First-principles data

1. magnesium orthogermanate (Mg$_2$GeO$_4$) (No. 62), (100)-oriented surface: r2SCAN+rVV10 IP 5.9 eV
2. Tl$_6$Si$_2$O$_7$ (No. 147), (10$\bar{1}$0)-oriented surface: DFT (r2SCAN) IP 4.4 eV
3. Ga$_2$SiO$_5$ (No. 58), (010)-oriented surface: DFT (r2SCAN) IP 7.6 eV